Computed values

GaP in F-43m (in tension along [110], other stresses relaxed) was studied in r2SCAN meta-GGA (remark: not checked against measurements), where its critical engineering strain εc at peak tensile stress equals 25 %. Within rev-vdW-DF2, BBB adsorbed on the Al/Sc-terminated Al3Sc(111) surface is found to have a nearest-neighbour B_ads–Al_surf distance of 2.05 angstrom, a nearest-neighbour B_ads–Sc_surf distance of 2.32 angstrom and a maximum B-B bond length within the adsorbate of 1.63 angstrom. Within r2SCAN meta-GGA, Nb-doped Σ9 (114)[1-10] symmetric tilt grain boundary in bcc Mo (solute coverage of one atom per 0.84 nm²) (remark: this method missed its lab check) is found to have an E_seg at the most favorable segregation site, relative to a substitutional site in bulk Mo (negative if bound) of -0.55 eV. SiI3 adsorbed on Si-terminated Mo3Si(110) was studied in rev-vdW-DF2, where its nearest-neighbour Si_ads–Mo_surf distance equals 2.47 angstrom, its nearest-neighbour I_ads–Mo_surf distance equals 2.96 angstrom and its largest I-Si bond length inside the adsorbate equals 2.68 angstrom.